GGA-PBEsol predicts that TiNiAs (P63/mmc) (on the lattice of HfNiAs) (remark: without LO-TO splitting) has a highest phonon wavenumber at q = 0 (without LO–TO splitting) of 335 cm⁻¹.

MACE-MPA-0 (machine-learned potential) predicts that the magnesium zinc cadmium oxide MgZnCdO₃ (P1) has a volume per atom of 14 Å3/atom.

vdW-DF-cx+U predicts that the scandium zinc oxide Sc₂ZnO₄ (R3m) has a calculated band gap of 2.9 eV.

r²SCAN gives Ca4Co2NiPtN4 (Fmmm) a DOS near EF (about ±0.4 eV) of 0.510 states/eV per atom, a max. Γ phonon freq. (computed cell) of 915.5 cm⁻¹ and an energy relative to the composition-weighted average of Ca₂CoNiN₂ and Ca₂CoPtN₂ in their Pmmm forms of -12.19 meV atom⁻¹.